DFT results

HfNb3N4 [C2/c] was studied in DFT-PBEsol (remark: doubtful: it includes the strain energy of another functional's geometry), where its energy relative to the Imm2 order equals -6.425 meV/atom.